With HSE06+D3, we obtain for ZnGa2SiAs4 (I-42m) a volume of 21.4 Å³ per atom.

With GGA-PBEsol, we obtain for Sc4BCl5 (C2/m) a volume of 19.8 Å³ per atom.